rev-vdW-DF2 predicts that solid C8H20O2Si (SMILES CC(C)(C)[Si](O)(O)C(C)(C)C) (molecular crystal in the C2/c structure, primitive cell of 8 formula units) has a d$_{avg}$(Si–O) of 1.672 Å, a d$_{avg}$(Si–C) of 1.900 Å, a nearest O–H distance between neighboring molecules of 1.65 Å, a nearest Si–H distance between neighboring molecules of 2.92 Å and a smallest intermolecular H–H separation of 1.98 Å.